First-principles data

* rhombohedral BaMg3(CO3)4 (space group R32): r2SCAN largest thickness-shear coupling k² 4.2 %, largest effective e31 of a substrate-clamped film 0.62 C m⁻², maximum piezoelectric energy-harvesting figure of merit (FOM) 5.4 GPa
* tetragonal AgInGeTe4 (space group I-4): r2SCAN+rVV10 and r2SCAN largest thickness-shear coupling k² 0.9 %, largest effective e31 of a substrate-clamped film 0.17 C m⁻², maximum piezoelectric energy-harvesting figure of merit (FOM) 0.26 GPa
* Cu2AlBSe4 (space group I-4): r2SCAN largest thickness-shear coupling k² 0.2 %, largest effective e31 of a substrate-clamped film 0.14 C m⁻², maximum piezoelectric energy-harvesting figure of merit (FOM) 0.2 GPa
* monoclinic Eu2GeSe4 (space group P21): PBEsol+U largest thickness-shear coupling k² 2.3 %, largest effective e31 of a substrate-clamped film 0.22 C m⁻², maximum piezoelectric energy-harvesting figure of merit (FOM) 0.36 GPa
* orthorhombic barium yttrium scandium oxide (Ba2YScO5) (space group Cmc21): r2SCAN largest thickness-shear coupling k² 8.6 %, largest effective e31 of a substrate-clamped film 1.01 C m⁻², maximum piezoelectric energy-harvesting figure of merit (FOM) 6.2 GPa
* trigonal SnGeSiO6 (space group P312): r2SCAN largest thickness-shear coupling k² 0.1 %, largest effective e31 of a substrate-clamped film 0.22 C m⁻², maximum piezoelectric energy-harvesting figure of merit (FOM) 0.49 GPa
* rhombohedral manganese iron tantalum oxide (Mn2FeTaO6) (space group R3): r2SCAN+U and HSE06 largest thickness-shear coupling k² 9.0 %, largest effective e31 of a substrate-clamped film 1.30 C m⁻², maximum piezoelectric energy-harvesting figure of merit (FOM) 7.1 GPa
* monoclinic Fe5Si3O12 (space group Cc): r2SCAN+U and HSE06 largest thickness-shear coupling k² 0.1 %, largest effective e31 of a substrate-clamped film 0.09 C m⁻², maximum piezoelectric energy-harvesting figure of merit (FOM) 0.05 GPa
* orthorhombic strontium silver titanium sulfide (SrAg2TiS4) (space group I222): r2SCAN largest thickness-shear coupling k² 2.8 %, largest effective e31 of a substrate-clamped film 0.29 C m⁻², maximum piezoelectric energy-harvesting figure of merit (FOM) 0.59 GPa
* zinc-blende gallium(III) antimonide: r2SCAN+rVV10 and r2SCAN largest thickness-shear coupling k² 0.8 %, largest effective e31 of a substrate-clamped film 0.22 C m⁻², maximum piezoelectric energy-harvesting figure of merit (FOM) 0.4 GPa
* orthorhombic ZnAlON (space group Pmc21): r2SCAN largest thickness-shear coupling k² 7.3 %, largest effective e31 of a substrate-clamped film 1.01 C m⁻², maximum piezoelectric energy-harvesting figure of merit (FOM) 13.6 GPa
* tetragonal Bi2Cu2O2TeSe (space group P4mm): r2SCAN largest thickness-shear coupling k² 0.2 %, largest effective e31 of a substrate-clamped film 0.10 C m⁻², maximum piezoelectric energy-harvesting figure of merit (FOM) 0.01 GPa
* tetragonal Ca4GeSe5 (space group I4): r2SCAN+rVV10 and r2SCAN largest thickness-shear coupling k² 3.1 %, largest effective e31 of a substrate-clamped film 0.55 C m⁻², maximum piezoelectric energy-harvesting figure of merit (FOM) 1.2 GPa
* monoclinic Cu2CdSiTe2S2 (space group C2): r2SCAN largest thickness-shear coupling k² 0.6 %, largest effective e31 of a substrate-clamped film 0.19 C m⁻², maximum piezoelectric energy-harvesting figure of merit (FOM) 0.37 GPa
* monoclinic lead zirconium titanium oxide (Pb3Zr2TiO9) (space group Cm): r2SCAN largest thickness-shear coupling k² 58.9 %, largest effective e31 of a substrate-clamped film 6.91 C m⁻², maximum piezoelectric energy-harvesting figure of merit (FOM) 57.2 GPa
* Cu8Fe2O5(PO4)4 (space group C2): r2SCAN+U and HSE06 largest thickness-shear coupling k² 0.3 %, largest effective e31 of a substrate-clamped film 0.18 C m⁻², maximum piezoelectric energy-harvesting figure of merit (FOM) 0.29 GPa